Calculated properties

r2SCAN+SOC predicts that a (11-20) slab of rhombohedral Nb2CSb [R-3m] (film thickness 8.2 Å) (remark: doubtful: it includes the strain energy of another functional's geometry) has a surface energy of 1.93 J/m².
DFT-HSE06 predicts that a (001) slab of tetragonal SnAg8 [I4/mmm] (film thickness 6.1 Å) (remark: doubtful: it includes the strain energy of another functional's geometry) has a surface energy of 0.80 J/m².